Within r2SCAN+rVV10, ordered Sn0.5Si0.5S2 (space group I-4) is found to have a net magnetic moment of 0.00 μB/atom.
Li2BaNiO4 (lithium barium nickel oxide) (space group I-42m) was studied in r2SCAN+U, where its volume equals 12.8 Å³/atom.
Within DFT-HSE06, BrH3LiN (space group Pmn2_1) is found to have a computed band gap of 5.82 eV.
KLaTc2O6 (potassium lanthanum technetium oxide) (space group P6_3/mmc) was studied in DFT-r2SCAN, where its volume equals 12.6 Å³/atom.
Within DFT-PBE, CaTa2B6 (calcium tantalum boride) (space group P6/mmm) is found to have a volume of 9.7 Å³/atom.
Within DFT-r2SCAN, CaFe4P12 (calcium iron phosphide) (space group Im-3) is found to have a largest atomic moment of 0.42 μB, a magnetisation of 0.08 T, a size of the spin polarisation at Fermi level of 83 % and a lead of parallel spins over the best other order of 5 meV per magnetic atom.
Sc3AlHf3O12 (scandium aluminum hafnium oxide) (space group R3) was studied in DFT-PBE, where its formation energy equals -3.41 eV/atom.
Bi2O2Se (space group I4/mmm) was studied in DFT-r2SCAN, where its net magnetic moment equals 0.00 μB/atom.
AgUF6 (space group P42/m) (substrate: Si(001)) was studied in DFT-r2SCAN, where its strain at the best simple match to Si(001) equals 0.6 %, its strain at the best match to Si(001) that keeps its symmetry equals 0.6 %, its strain at the best simple match to Si(001) that keeps its symmetry equals 0.6 % and its smallest cell that fits Si(001) within 2% equals 30 Å².
ordered WBr1.5Cl1.5 (space group Pmma) was studied in r2SCAN+U+rVV10, where its formation energy equals -0.84 eV/atom.
Within r2SCAN+U, Na2CaTiO4 (sodium calcium titanium oxide) (space group P2_1/m) is found to have a formation energy of -2.69 eV/atom.
Within PBE0, BeCO3 (space group Ama2) is found to have a formation energy of -2.01 eV/atom. As measured, BeCO3 (phase not stated) has a formation enthalpy of -245 kcal/mol (298.15 K).